Relaxed structures from a DFT study of Cu on Ti's site at the top of the slip by 1/2[1-10] on (110) in TiN (Fm-3m)

They can include metastable forms and reference structures, such as a clean host or a free molecule. Learned potentials proposed many of the starting structures, and made any amorphous part.

A guest at one site (CuN60Ti59), relaxed in r2SCAN with the slip held:
120
Lattice="5.9855 -4.2324 0 5.9855 4.2324 0 0 -2.1162 22.8036" pbc="T T T"
Ti 4.496 -2.091 0.785
Ti 7.475 -2.091 0.785
N 1.495 0 0.79
N 4.44 0 0.843
N 7.531 0 0.843
N 10.476 0 0.79
Ti 4.497 2.091 0.786
Ti 7.474 2.091 0.786
Ti 5.985 -4.232 2.285
N 2.993 -2.116 2.29
N 5.985 -2.115 2.289
N 8.978 -2.116 2.29
Ti 2.956 0 2.33
Ti 5.985 0 2.269
Ti 9.015 0 2.33
N 5.985 2.115 2.289
Ti 4.487 -2.111 3.776
Ti 7.484 -2.111 3.776
N 1.485 0 3.799
N 4.489 0 3.781
N 7.482 0 3.781
N 10.486 0 3.799
Ti 4.488 2.11 3.775
Ti 7.483 2.11 3.775
Ti 5.985 -4.232 5.26
N 2.993 -2.116 5.284
N 5.985 -2.113 5.285
N 8.978 -2.116 5.284
Ti 2.998 0 5.28
Ti 5.985 -0.001 5.273
Ti 8.973 0 5.28
N 5.985 2.113 5.285
Ti 4.488 -2.119 6.793
Ti 7.483 -2.119 6.793
N 1.495 0 6.777
N 4.489 0 6.775
N 7.482 0 6.775
N 10.476 0 6.777
Ti 4.488 2.119 6.792
Ti 7.483 2.119 6.792
Ti 5.985 -4.232 8.289
N 2.993 -2.116 8.298
N 5.985 -2.117 8.298
N 8.978 -2.116 8.298
Ti 2.996 0 8.29
Ti 5.985 0.001 8.281
Ti 8.975 0 8.29
N 5.985 2.116 8.299
Ti 4.49 -2.116 9.695
Ti 7.481 -2.116 9.695
N 1.496 0 9.711
N 4.491 0 9.712
N 7.48 0 9.712
N 10.475 0 9.711
Ti 4.488 2.117 9.696
Ti 7.483 2.117 9.696
Ti 4.489 -4.233 11.707
Ti 7.482 -4.233 11.707
N 1.497 -2.116 11.691
N 4.491 -2.116 11.691
N 7.48 -2.116 11.691
N 10.474 -2.116 11.691
Ti 4.49 0 11.707
Ti 7.481 0 11.707
N 5.985 -4.233 13.105
Ti 2.996 -2.116 13.115
Ti 5.985 -2.117 13.122
Ti 8.975 -2.116 13.115
N 2.993 0 13.105
N 5.985 0.001 13.105
N 8.978 0 13.105
Ti 5.985 2.116 13.112
Ti 4.489 -4.236 14.61
Ti 7.482 -4.236 14.61
N 1.495 -2.116 14.626
N 4.489 -2.116 14.627
N 7.482 -2.116 14.627
N 10.476 -2.116 14.626
Ti 4.488 0.004 14.61
Ti 7.483 0.004 14.61
N 5.985 -4.229 16.118
Ti 3 -2.116 16.124
Ti 5.985 -2.115 16.125
Ti 8.971 -2.116 16.124
N 2.993 0 16.119
N 5.985 -0.003 16.118
N 8.978 0 16.119
Ti 5.985 2.116 16.144
Ti 4.488 -4.225 17.629
Ti 7.483 -4.225 17.629
N 1.486 -2.116 17.605
N 4.49 -2.116 17.621
N 7.481 -2.116 17.621
N 10.485 -2.116 17.605
Ti 4.487 -0.008 17.628
Ti 7.484 -0.008 17.628
N 5.985 -4.231 19.116
Ti 2.954 -2.116 19.073
Ti 5.985 -2.116 19.123
Ti 9.017 -2.116 19.073
N 2.993 0 19.113
N 5.985 -0.001 19.116
N 8.978 0 19.113
Ti 5.985 2.116 19.116
Ti 4.494 -4.213 20.618
Ti 7.477 -4.213 20.618
N 1.495 -2.116 20.615
N 4.431 -2.116 20.561
N 7.54 -2.116 20.561
N 10.476 -2.116 20.615
Ti 4.493 -0.019 20.619
Ti 7.478 -0.019 20.619
Cu 5.985 -2.118 22.003
N 5.985 -4.278 22.109
Ti 3.009 -2.116 22.109
Ti 8.962 -2.116 22.109
N 2.993 0 22.105
N 5.985 0.045 22.11
N 8.978 0 22.105
Ti 5.985 2.116 22.102
